DFT results

According to HSE12s, a (100)-oriented slab of CaMn$_2$NP (about 7 Å thick, orientation given in the ordered crystal's axes, with zinc in place of the outermost manganese) has a calculated band gap E$_g$ of 0.00 eV. According to r2SCAN, rhombohedral NbMo$_6$ in R$\bar{3}$ has a cell volume per atom of 15.9 A^3/atom. At the rVV10 level, orthorhombic La$_3$ScH$_4$I$_8$ in Imm2 shows a heat of formation of -1.48 eV/atom. According to HISS, a neutral vacant copper site (Va$_{\mathrm{Cu}}$) in monoclinic La$_2$Ir$_2$Cu in C2/m (supercell of 30 atoms) has a density of states N(E) averaged over approximately E$_F$ ± 0.4 eV of 0.423 states/eV per atom. According to PBEsol+D3(BJ), a (110)-oriented slab of K$_2$NaZnF$_6$ (approximately 9 Å thick) has a density of states N(E) averaged over approximately E$_F$ ± 0.2 eV of 0.787 states/eV per atom. According to PBEsol, Nb$_2$SC MAX phase (11$\bar{2}$0) (film thickness 6.5 Å) has a work function of 4.09 eV. At the r2SCAN level, a neutral Sn-on-Ag antisite in AgAuSn in F-43m (24-atom cell) shows an average outward relaxation of the first-neighbor shell around the defect of -0.028 Å and a displacement d$_{max}$ of the most displaced host atom of 0.087 Å. At the PBEsol+SOC level, cubic NbMnRuIr (110) in F$\bar{4}$3m (film thickness 4.4 Å) shows a density of states N(E) averaged over approximately E$_F$ ± 0.2 eV of 1.041 states/eV per atom, a largest local magnetic moment (spin contribution) of 3.523 μB and a largest orbital moment magnitude on any atom of 0.020 μB. According to vdW-DF3-opt2, trigonal Nb$_6$CN$_2$ (10$\bar{1}$0) in P$\bar{3}$1m (film thickness 4.6 Å) has a work function of 3.76 eV. According to r2SCAN, neutral antisite lanthanum on the calcium sublattice (La$_{\mathrm{Ca}}$) in tetragonal CaLaRh$_2$ in P4/mmm (supercell of 32 atoms) has a density of states N(E) averaged over approximately E$_F$ ± 0.4 eV of 0.428 states/eV per atom. At the r2SCAN level, lead incorporated on the magnesium sublattice (Pb$_{\mathrm{Mg}}$) in trigonal Ca$_2$MgCu$_2$ in P$\bar{3}$m1 (1/6 substitution) (remark: doubtful) shows a lattice constant c of 7.904 Å. At the TM level, a neutral Al vacancy (site 3 of 4) in InGa2Al5N8 in Pmm2 (32-atom cell, from the pure elements) (remark: doubtful: it includes the strain energy of another functional's geometry) shows an E$_{form}$ of 6.90 eV.